First-principles data

Pt3Ca2O8 in No. 12 / r2SCAN meta-GGA / modulus of rigidity: 44 GPa / Young's modulus: 120 GPa
spinel Cr4InAgS8 / r2SCAN meta-GGA / modulus of rigidity: 35 GPa / Young's modulus: 93 GPa
VSr23Ba8O32 in No. 123 / r2SCAN meta-GGA / modulus of rigidity: 51 GPa / Young's modulus: 128 GPa
CoCe2Sb4 in No. 115 / r2SCAN+rVV10 / modulus of rigidity: 40 GPa / Young's modulus: 100 GPa
Na3MnO4 in Pmn21 / r2SCAN+U / modulus of rigidity: 16 GPa / Young's modulus: 43 GPa
Zn5Pt6Mn in No. 65 / r2SCAN meta-GGA / modulus of rigidity: 71 GPa / Young's modulus: 190 GPa
V2BaO6 in No. 21 / r2SCAN+rVV10 / modulus of rigidity: 26 GPa / Young's modulus: 67 GPa
InNi6Te2 in No. 119 / r2SCAN+rVV10 / modulus of rigidity: 37 GPa / Young's modulus: 101 GPa
Zn6Mg5 in No. 156 / r2SCAN meta-GGA / modulus of rigidity: 28 GPa / Young's modulus: 72 GPa
Bi3Cd2Ca2 in No. 12 / r2SCAN+rVV10 / modulus of rigidity: 18 GPa / Young's modulus: 46 GPa
Cu2Rh in No. 164 / r2SCAN+rVV10 / modulus of rigidity: 85 GPa / Young's modulus: 223 GPa
Sn3Co2Mn in No. 65 / r2SCAN meta-GGA / modulus of rigidity: 59 GPa / Young's modulus: 147 GPa
La2N2S in No. 15 / r2SCAN+rVV10 / modulus of rigidity: 57 GPa / Young's modulus: 143 GPa
Ti4CO in No. 109 / r2SCAN meta-GGA / modulus of rigidity: 107 GPa / Young's modulus: 272 GPa
PdNi3 in No. 139 / r2SCAN meta-GGA / modulus of rigidity: 82 GPa / Young's modulus: 216 GPa
Al2Pt3Ir in No. 51 / r2SCAN meta-GGA / modulus of rigidity: 110 GPa / Young's modulus: 287 GPa